formula  symmetry  system  theory  remark  result
VPtGa (110)  I4mm, tetragonal  d_slab = 9.8 Å  optB86b-vdW  -  average DOS within approximately ±0.2 eV of the Fermi level 0.744 states/eV per atom
CaCu2O3  Pmmn  Bi substituting for Ca, 1 in 8  hybrid DFT (HSE06)  doubtful: the cells may differ in a second way, such as a distortion that only some of them made, so their differences needn't come from the stated change  average DOS within approximately ±0.4 eV of the Fermi level 0.134 states/eV per atom
Pt3Al  Pm-3m, cubic  Sn(Pt), on 1 of 24 sublattice sites  r2SCAN+rVV10  -  substitution energy -0.4 eV
A15 Nb3Al  Pm-3n  -  hybrid DFT (HSE06)  -  average DOS within approximately ±0.4 eV of the Fermi level 1.008 states/eV per atom